[HSE06] monoclinic C₄H₈Br₂CdN₈ (P2₁/c): calculated direct band gap = 4.74 eV, calculated band gap with SOC = 4.71 eV
[HSE06] orthorhombic ordered K₀.₅Na₀.₅C (Pnma): calculated direct band gap = 5.55 eV, calculated band gap with SOC = 5.47 eV
[HSE06] trigonal NpPtNaO₆ (P3̄1c): calculated direct band gap = 2.13 eV, calculated band gap with SOC = 1.88 eV, calculated lowest direct energy gap with spin–orbit effects = 1.88 eV
[HSE06] weberite ScMgNa₂F₇: calculated direct band gap = 8.79 eV, calculated band gap with SOC = 8.66 eV
[HSE06] SnV3Br8 (R-3m): calculated direct band gap = 3.25 eV, calculated band gap with SOC = 3.20 eV
[HSE06] monoclinic TiCe₂LiO₆ (P2₁/c): calculated direct band gap = 0.34 eV
[r2SCAN] orthorhombic W₂Ti₃O₁₂ (Pbcn): calculated direct band gap = 2.86 eV, calculated band gap with SOC = 2.73 eV
[HSE06] cubic PuBa₆O₈ (Fm3̄m): calculated direct band gap = 3.22 eV
[HSE06] cubic Na₆O₅AsBr (F4̄3m): calculated direct band gap = 3.62 eV, calculated band gap with SOC = 3.58 eV
[r2SCAN+rVV10] triclinic C₁₁H₁₁NO₅Zn (P1̄): calculated direct band gap = 3.40 eV
[GW (G0W0 from r2SCAN)] hexagonal ordered W₀.₇₅Mo₀.₂₅Se₂ (P6̄m2): calculated direct band gap = 1.70 eV, renormalisation factor Z at the valence-band maximum = 0.76, quasiparticle residue at the bottom of the conduction band = 0.76, calculated band gap with SOC = 1.33 eV, calculated lowest direct energy gap with spin–orbit effects = 1.50 eV
[HSE06] tetragonal ordered Cs₀.₅K₀.₅LiTe (P4mm): calculated direct band gap = 3.07 eV, calculated band gap with SOC = 2.71 eV, calculated lowest direct energy gap with spin–orbit effects = 2.79 eV
[HSE06] orthorhombic SnUIn₂O₈ (Cmmm): calculated direct band gap = 3.64 eV, calculated band gap with SOC = 3.39 eV, calculated lowest direct energy gap with spin–orbit effects = 3.41 eV
[HSE06] monoclinic ordered Na₀.₅Li₀.₅FeSi₂O₆ (C2): calculated direct band gap = 4.03 eV
[HSE06] SrCa2FeH8 (P-3m1): calculated direct band gap = 4.09 eV, calculated band gap with SOC = 3.37 eV
[HSE06] monoclinic NdSBr (P2₁/c) (remark: 4f levels left out): calculated direct band gap = 3.56 eV
[HSE06] monoclinic ReBa₂TlN₄ (P2₁/m): calculated direct band gap = 3.13 eV, calculated band gap with SOC = 2.67 eV, calculated lowest direct energy gap with spin–orbit effects = 2.97 eV
[HSE06] triclinic NbDySrBaO₆ (P1̄) (remark: 4f levels left out): calculated direct band gap = 4.74 eV
[HSE06] triclinic VPu₃Rb₂O₁₂ (P1): calculated direct band gap = 2.67 eV
[HSE06] triclinic Mn₂CrV₃P₆O₂₄ (P1): calculated direct band gap = 1.78 eV
[r2SCAN] NbSb3O8 (Pc): calculated direct band gap = 2.74 eV, calculated band gap with SOC = 2.45 eV
[HSE06] triclinic C₁₂H₁₀Br₃N₃O₂ (P1̄): calculated direct band gap = 2.02 eV, calculated band gap with SOC = 1.95 eV
[HSE06] orthorhombic CrSO₄ (Cmcm): calculated direct band gap = 2.93 eV
[HSE06] triclinic C₇H₉LiO₉S (P1̄): calculated direct band gap = 4.01 eV, calculated band gap with SOC = 4.01 eV
[HSE06] ScAsSe (Pnma): calculated direct band gap = 1.07 eV, calculated band gap with SOC = 0.41 eV
[HSE06] monoclinic Zn₂CaNa₂S₄ (C2/m): calculated direct band gap = 3.43 eV, calculated band gap with SOC = 3.31 eV
[HSE06] tetragonal CeNaSe₄ (P4/nbm): calculated direct band gap = 2.12 eV
[r2SCAN+rVV10] hexagonal PuRb₂Cl₆ (P6₃mc): calculated direct band gap = 1.22 eV, calculated band gap with SOC = 1.33 eV
[HSE06] 51R-SiC: calculated direct band gap = 4.10 eV, calculated band gap with SOC = 2.88 eV; vs experimental value: SiC (cubic, F-43m): smallest direct gap = 6.0 eV (300 K); SiC (α (mainly 6H), P63mc): band gap = 2.86 eV (298 K)
[r2SCAN] Tb2Ti2O5S2 (I4/mmm) (remark: 4f levels left out): calculated direct band gap = 1.08 eV
[HSE06] orthorhombic MgMn₂P₂O₈ (Amm2): calculated direct band gap = 4.88 eV
[HSE06] monoclinic V₂NpNa₃Se₆ (C2/m): calculated direct band gap = 0.13 eV